First-principles data

CdFeOS [R3m, no. 160], [0001] axis strained uniaxially by -0.5%
functional: DFT (PBEsol)
mean magnitude of the group velocity on the Fermi surface: 1.857 10⁵ m/s
spin polarization near E_F: -55.18 %
largest on-site spin moment: 3.273 μB
strain energy: 0.027 meV atom⁻¹
uniaxial tensile stress (negative in compression): -0.326 GPa

CoMo [Pm-3m, no. 221]
functional: DFT (PBE)
remark: not the ground state; doubtful
mean magnitude of the group velocity on the Fermi surface: 3.306 10⁵ m/s

calcium disilicide [P6/mmm, no. 191], same cell size and shape as BaSi2
functional: r2SCAN meta-GGA
remark: doubtful
mean magnitude of the group velocity on the Fermi surface: 7.682 10⁵ m/s

bcc gold
functional: DFT-LDA
mean magnitude of the group velocity on the Fermi surface: 14.03 10⁵ m/s

Cr2CoPb [Fm-3m, no. 225]
functional: DFT (PBE)
mean magnitude of the group velocity on the Fermi surface: 2.433 10⁵ m/s
largest on-site spin moment: 3.038 μB

MgPb [P-6m2]
functional: PBE+D3(BJ)+SOC
remark: doubtful
mean magnitude of the group velocity on the Fermi surface: 10.71 10⁵ m/s

NiCu3 [R-3m]
functional: r2SCAN meta-GGA
remark: doubtful
mean magnitude of the group velocity on the Fermi surface: 5.799 10⁵ m/s

Zr2Cd [I4/mmm, no. 139]
functional: DFT (PBE)
remark: doubtful
mean magnitude of the group velocity on the Fermi surface: 3.067 10⁵ m/s

AuCu3-type LaPb3
functional: rev-vdW-DF2
remark: doubtful
mean magnitude of the group velocity on the Fermi surface: 5.650 10⁵ m/s

CuAlO2 [P4/mmm]
functional: PBE+D3(BJ)
mean magnitude of the group velocity on the Fermi surface: 1.796 10⁵ m/s

molybdenum mononitride [C2/m, no. 12]
functional: rev-vdW-DF2
mean magnitude of the group velocity on the Fermi surface: 4.554 10⁵ m/s
relative energy E_rel (reference: P63/mmc structure): 286.9 meV atom⁻¹

NiSc [Pm-3m, no. 221], (001)-plane biaxial strain: +3%
functional: DFT (PBEsol)
mean magnitude of the group velocity on the Fermi surface: 5.774 10⁵ m/s
strain energy: 13.68 meV atom⁻¹
average in-plane stress (σ_xx + σ_yy)/2 (tensile > 0): 4.832 GPa